DFT results

1. bare Ru(0001) surface, reaction HfCp(NMe2)3 → Hf(C5H5)(NMe2)2* + NMe2* (HfCp(NMe2)3 = (cyclopentadienyl)tris(dimethylamido)hafnium) at a full inhibitor layer of methanethiol (bound by MeSH → CH3S* + ½ H2; 6.3 per nm²), 1.57 nm² cell: rev-vdW-DF2//r2SCAN+rVV10 (remark: not checked against measurements; from a constrained structure, not a true saddle) transition-state energy (relative to the separated reactants) 3.52 eV, activation barrier (from the adsorbed state) 4.07 eV, shift of the transition-state energy by the inhibitor (inhibited less uninhibited surface, each at its best site) 5.30 eV
2. bare W(110) surface, reaction MoO2Cl2 → MoO2Cl* + Cl* at a full inhibitor layer of 3-hexyne (bound by hexyne → C6H9* + ½ H2; 3.4 per nm²), 1.48 nm² cell: r2SCAN+rVV10 (remark: not checked against measurements; the top may be a constrained point on the way into the layer) transition-state energy (relative to the separated reactants) -0.14 eV
3. amorphous SiO2 with 4.1 OH per nm², reaction O-H* + InCp → O-In* + CpH (InCp = (cyclopentadienyl)indium) at a full inhibitor layer of (dimethylamino)trimethylsilane (bound by SiMe3(NMe2) + H* → SiC3H9* + C2H7N; 2.8 per nm²), 1.45 nm² cell: r2SCAN+rVV10 (remark: not checked against measurements; one patch of a glass that a learned potential made; the slab has a lower form) transition-state energy (relative to the separated reactants) 1.10 eV, activation barrier (from the adsorbed state) 1.54 eV, shift of the transition-state energy by the inhibitor (inhibited less uninhibited surface, each at its best site) 1.11 eV, reaction energy (from the separated reactants to the adsorbed products) -0.08 eV, reaction energy (from the separated reactants to the separated products) 0.21 eV
4. amorphous Al2O3 with 7.2 OH per nm², reaction [C4H7O2]* + Mo(CO)6 → [C4H7O2]Mo(CO)5* + CO at a full inhibitor layer of butanoic acid (bound by nPrCOOH + OH* → C4H7O2* + H2O; 4.5 per nm²), less one molecule per cell,, 1.11 nm² cell: ωB97M-V//r2SCAN+rVV10 (remark: not checked against measurements; an unconfirmed saddle; one patch of a glass that a learned potential made; the reference layer relaxed to a lower form; the slab has a lower form) transition-state energy (relative to the separated reactants) 0.62 eV, activation barrier (from the adsorbed state) 1.60 eV
5. bare amorphous HfO2 surface, ligand transfer O* + NbF5 → O-NbF4* + F*, which hands F to a top Hf atom (originally bonded to 5 O), 1.19 nm² cell: HSE06-D3(BJ)//r2SCAN+rVV10 (remark: not checked against measurements; a higher saddle may lie on the way; one patch of a glass that a learned potential made) transition-state energy (relative to the separated reactants) -3.19 eV, reverse barrier 0.24 eV
6. β-Si3N4(0001) with 6.0 NH2 and 6.0 NH per nm², reaction N-H* + Ir(acac)3 → N-Ir(acac)2* + Hacac (first ligand exchange), 1.50 nm² cell: r2SCAN+rVV10 (remark: this method missed its lab check on barriers; a structure isn't fully relaxed) transition-state energy (relative to the separated reactants) 0.89 eV
7. TiN(100) (clean surface), reaction Ru(EtCp)2 → C14H17Ru* + H* (by C-H scission, on the surface's metal atoms; Ru(EtCp)2 = bis(ethylcyclopentadienyl)ruthenium) at a full inhibitor layer of CF3COOH (bound by CF3COOH → C2O2F3* + ½ H2; 5.6 per nm²), 1.78 nm² cell: r2SCAN+rVV10 (remark: not checked against measurements; from a constrained structure, not a true saddle) transition-state energy (relative to the separated reactants) 3.51 eV, activation barrier (from the adsorbed state) 4.25 eV, shift of the transition-state energy by the inhibitor (inhibited less uninhibited surface, each at its best site) 3.19 eV